{"formula": "β-Ga2O3(010)–PtCoO2 interface", "xc": "r2SCAN with HSE06 band edges", "remark": "this method failed its lab check", "electron barrier [eV]": 1.18, "hole barrier [eV]": 3.01}
{"formula": "a-Ta0.8Sr0.2O2.2/gallium nitride", "xc": "r2SCAN with hybrid band edges", "remark": "a learned potential made the glass; this method failed a lab check: barrier for electrons", "electron barrier [eV]": 1.695}
{"formula": "film of cubic YZn(100) on tetragonal zinc diphosphide (001)", "xc": "r2SCAN+rVV10 with HSE06 band edges", "remark": "this method failed a lab check: a barrier's change between two metals on one substrate", "electron barrier [eV]": 0.49, "hole barrier [eV]": 1.63}
{"formula": "Pm-3m VRh3(110) on P-3m1 SrMg2As2(0001)", "xc": "r2SCAN+rVV10 with HSE06 band edges", "remark": "this method failed a lab check: a barrier's change between two metals on one substrate", "electron barrier [eV]": 0.92, "hole barrier [eV]": 0.94}